Computed values

Task: estimate the DFT-PBEsol result for zinc-blende GaAs (F-43m, #216) (+3% (001) biaxial strain) (remark: doubtful).
Answer: mean in-plane stress σ∥ (positive = tensile) 2.966 GPa

Task: estimate the DFT-PBEsol result for cubic ZnS (+3% (001) biaxial strain) (remark: doubtful).
Answer: mean in-plane stress σ∥ (positive = tensile) 2.325 GPa